Computed values

formula; space group; expt.; functional; result
C26H26F2O2Ti; No. 5; -; HSE06; theoretical bandgap 3.75 eV
niobium mononitride; No. 109; NbN (δ, cubic, Fm-3m): band gap 0 eV (a metal, no gap); r²SCAN; theoretical bandgap 0.51 eV
WMo3Se4S4; P-6m2; -; r2SCAN+rVV10; "avg. Bader charge (W) 1.15 e; avg. Bader charge (Mo) 1.23 e; avg. Bader charge (Se) -0.54 e; avg. Bader charge (S) -0.67 e"
Ta4FeC2; No. 63; -; r²SCAN; "nearest-neighbour Ta–C distance 2.17 Å; nearest-neighbour Ta–Fe distance 2.49 Å"
LaPd9In2; No. 123; -; r²SCAN; enthalpy of formation -0.58 eV per atom
MgBr2·6H2O; No. 12; -; r2SCAN+rVV10 shifted to the HSE06 gap; "long-wavelength index of refraction 1.58; high-frequency dielectric constant 2.48; n(589 nm) 1.59; long-wavelength refractive-index anisotropy 0.039; birefringence Δn at 589 nm 0.040; constringence 46"
C8H9F2N3O4; No. 4; -; r2SCAN+rVV10; enthalpy of formation -0.49 eV per atom
Cs2KPuCl6; No. 14; -; r2SCAN+U; "5p orbital population per Cs atom (occupied states) 6.0; DOS-weighted average of E − E_VBM over occupied Cs 5p states -7.69 eV; 3p orbital population per K atom (occupied states) 6.0; DOS-weighted average of E − E_VBM over occupied K 3p states -12.76 eV; 6d orbital population per Pu atom (occupied states) 1.8; 5f orbital population per Pu atom (occupied states) 5.2"
NaAcTiO4; No. 129; -; r²SCAN; "electric field gradient V_zz at Na -0.68 ×10²¹ V/m²; η of the EFG at Na 0.00; abs(C_Q) for Na 1.72 MHz; highest pure quadrupole resonance frequency of sodium 0.858 MHz; electric field gradient V_zz at Ac -22.6 ×10²¹ V/m²; η of the EFG at Ac 0.00"
C10H18Al2N2O12; No. 5; -; r2SCAN+rVV10; "electron DOS effective mass 6.0 m_e; CB effective density of states at room temperature 3.6e+20 cm⁻³; gap to the next-higher conduction band 0.12 eV; effective hole mass 9.3 m_e; effective hole mass for density of states calculations 14 m_e; effective DOS N_v (T = 300 K) 1.3e+21 cm⁻³"
MnNi15Zn4; No. 123; -; r²SCAN; "electric field gradient V_zz at Mn -0.31 ×10²¹ V/m²; η of the EFG at Mn 0.00; abs(C_Q) for Mn 2.44 MHz; highest pure quadrupole resonance frequency of manganese 0.732 MHz"
Ni2ZrGa; No. 194; -; r²SCAN; "4p orbital population per Ga atom (occupied states) 2.6; E_F-referenced center of mass of the occupied Ga 4p partial DOS -3.09 eV"